Simulation summary

Task: estimate the DFT-r2SCAN result for YCu$_4$Si$_2$ (No. 136).
Answer: average volume per atom 14 Å3/atom

When Zn2TiO4 (P4322) is measured, the formation enthalpy is -1649.8 kJ/mol (tetragonal, 298 K).
Task: estimate the DFT-r2SCAN result for Zn$_2$TiO$_4$ (dizinc titanate) (No. 95).
Answer: formation enthalpy -2.4 eV atom⁻¹

Q: What does Boltzmann equation in r2SCAN+rVV10 give for Ge$_8$Se$_7$S (No. 2)?
A: The κ$_L$ anisotropy (max/min) at 300 K from the r²SCAN phonon BTE is 4.47, the minimum over directions of the lattice thermal conductivity κ$_l$ at 300 K from r2SCAN Boltzmann transport is 1.49 W/m·K, the average frequency-normalised phonon linewidth at 300 K (Boltzmann transport, r2SCAN) is 0.90 % and the average κ$_L$ at 300 K (BTE, r2SCAN) is 3.72 W/m·K.

Task: estimate the DFT-r2SCAN result for CuTlAs (No. 129).
Answer: transport spin polarisation P$_t$ (negative for minority spin) 0.00 %, lowest intraband plasma frequency over all polarization directions 2.66 eV, largest principal plasma frequency 5.52 eV, resistivity–mean free path product 15.6 10⁻¹⁶ Ω m², ρλ along the best axis 11.9 10⁻¹⁶ Ω m² and resistivity × electron MFP, worst axis 40.9 10⁻¹⁶ Ω m²